DFT results

Crystal & Symmetry & Case & Method & Total oxygen spin population [electrons] & Total vanadium spin population [electrons] & Total zirconium spin population [electrons] \\
\hline
monoclinic ZrO2 & P21/c & vanadium (V, which isn't a vacancy) on Zr's site, charge -1, spin 1, about C1 symmetry & hybrid DFT (HSE06) & 0.09 & 1.89 & 0.02 \\